Computed values

Within DFT-r2SCAN, Y6Al2CrN3 (C2/m, no. 12) (remark: not the ground state) is found to have a mean interatomic distance between chromium and its 12 nearest neighbouring atoms of 3.347 Å and a mean interatomic distance between aluminum and its 12 nearest neighbouring atoms of 3.339 Å.